Calculated properties

r2SCAN meta-GGA gives hydrogen interstitial close to the amorphous Al₂O₃/amorphous InGaZnO₄ interface (5.2 Å into the amorphous Al2O3 from interface 2, bonded to 1 O at charge +1, bonded to 1 Al at charge -1, Fermi level at the VBM of amorphous InGaZnO4, against H2 molecules) (remark: one site in one model; not checked against measurements) a formation energy (charge +1) of -2.10 eV, a formation energy (charge 0) of 2.37 eV and a formation energy (charge -1) of 3.55 eV.
HSE06 hybrid DFT gives the nitrogen-on-oxygen substitutional defect in amorphous indium-gallium-zinc oxide (In:Ga:Zn molar ratio of 2:1:1) (at an O site originally bonded to Ga at 1.79 Å, Zn at 1.93 Å, In at 2.08 Å, Fermi level at the conduction band minimum, against ½N2 and ½O2) (remark: a learned potential made the glass; not checked against measurements, and a related check on crystals missed; one site in one model) a formation energy (charge +1) of 5.24 eV and a formation energy (charge -1) of 4.62 eV.
optB88-vdW//rev-vdW-DF2 gives SiBr₃ on (131)-oriented C54 TiSi₂ with a mixed Si/Ti terminating layer (crystal axes chosen so that a < b < c) (remark: the same calculation in rev-vdW-DF2 missed its lab check; some starts fell apart, so it may be short-lived) a formation energy (against HBr(g), SiH4(g) and H2(g)) of -4.80 eV.
HSE06 (relaxed in HSE06) predicts that O interstitial in amorphous InGaZnO₄ (cooling rate 3 K/ps) (mean over sites, Fermi level at the conduction band minimum, against ½O2) (remark: a learned potential made the glass; not checked against measurements, and a related check on crystals missed) has a formation energy (charge 0) of 0.98 eV, a formation energy (charge -1) of 0.35 eV and a formation energy (charge -2) of -0.96 eV.
HSE06 (relaxed in HSE06) gives the chlorine-on-oxygen substitutional defect in amorphous indium-gallium-zinc oxide (In:Ga:Zn molar ratio of 10:1:1) (at an O site originally bonded to Zn at 1.97 Å, In at 2.13 Å, Ga at 2.15 Å, In at 2.21 Å, Fermi level at the conduction band minimum, against ½Cl2 and ½O2) (remark: a learned potential made the glass; not checked against measurements; one site in one model) a formation energy (charge +1) of 1.05 eV.
r2SCAN+rVV10//rev-vdW-DF2 predicts that Mo(cyclo[CCHCHCHCH])(CO)2(NO) adsorbed on Mo(321) (remark: the same calculation in rev-vdW-DF2 missed its lab check) has a formation energy (against Mo(s), CH4(g), H2O(g), NH3(g) and H2(g)) of 6.57 eV.
rev-vdW-DF2 predicts that cyclic CCHCH₂CH₂CHCH adsorbed on the Co(0001) surface (remark: this method missed its lab check) has a formation energy (against CH4(g) and H2(g)) of 5.53 eV.
r2SCAN+rVV10//rev-vdW-DF2 predicts that atomic hydrogen adsorbed on the Si-terminated (112) surface of tetragonal MoSi₂ with 9.7 preadsorbed silicon atoms per nm² (1.24 nm² cell) (remark: the same calculation in rev-vdW-DF2 missed its lab check on clean surfaces; the surface itself rearranges; the layer has a lower arrangement that the search missed) has a formation energy (against H2(g)) of -0.46 eV and a change in adsorption energy from the clean surface (positive if weaker) of 0.16 eV.
r2SCAN meta-GGA predicts that oxygen vacancy near the a-HfO₂/a-InGa₃Zn₂O₈ interface (1.7 Å into the amorphous InGa3Zn2O8 from interface 2, at a site bonded to 2 Ga + 1 In + 1 Zn, Fermi level at the VBM of amorphous InGa3Zn2O8, against O2 molecules) (remark: one site in one model; not converged with the cell's size; not checked against measurements) has a formation energy (charge +1) of 2.53 eV.
optB88-vdW//rev-vdW-DF2 predicts that Ta(CH₃OH)(NH₂) adsorbed on (101̄1)-oriented ε-TaN terminated by nitrogen atoms (remark: the same calculation in rev-vdW-DF2 missed its lab check) has a formation energy (against Ta(s), CH4(g), H2O(g), NH3(g) and H2(g)) of -0.86 eV.
rev-vdW-DF2 gives Co(Me-amd) adsorbed on Si-terminated CoSi2(111) (Me-amd: N,N'-dimethylacetamidinate) (remark: this method missed its lab check) a formation energy (against Co(s), CH4(g), NH3(g) and H2(g)) of 2.47 eV.
RPBE//rev-vdW-DF2 gives CH₃CH₂CH* on mixed Ru/Si-terminated RuSi(110) (CsCl structure) (remark: the same calculation in rev-vdW-DF2 missed its lab check) a formation energy (against CH4(g) and H2(g)) of 3.46 eV.
r2SCAN+rVV10//rev-vdW-DF2 gives CH3CH2CHC adsorbed on Si-terminated ZrSi2(021) (axes c < a < b) (remark: the same calculation in rev-vdW-DF2 missed its lab check) a formation energy (against CH4(g) and H2(g)) of 3.64 eV.
HSE06 hybrid DFT predicts that interstitial F in amorphous In-Ga-Zn oxide (In:Ga:Zn = 1:1:2) (at a site where it rests at charge -1 as a fluoride ion, with F bonded to Zn at 2.03 Å, Zn at 2.14 Å, In at 2.20 Å, Fermi level at the conduction band minimum, against ½F2) (remark: a learned potential made the glass; not checked against measurements; one site in one model) has a formation energy (charge -1) of -3.79 eV.
HSE06 hybrid DFT gives hydrogen interstitial close to the amorphous HfO₂/amorphous Al₂O₃ interface (0.8 Å into the amorphous Al2O3 from interface 2, bonded to 1 O at charge +1, bonded to 2 Hf at charge -1, Fermi level at the VBM of amorphous HfO2, against H2 molecules) (remark: one site in one model; not converged with the cell's size; not checked against measurements) a formation energy (charge -1) of 3.77 eV.
HSE06 hybrid DFT gives the nitrogen-on-oxygen substitutional defect in amorphous indium-gallium-zinc oxide (In:Ga:Zn molar ratio of 4:1:1) (at an O site originally bonded to Zn at 2.02 Å, In at 2.16 Å, In at 2.16 Å, In at 2.39 Å, Fermi level at the conduction band minimum, against ½N2 and ½O2) (remark: a learned potential made the glass; not checked against measurements, and a related check on crystals missed; a single hole may be bound too weakly; one site in one model) a formation energy (charge 0) of 4.72 eV.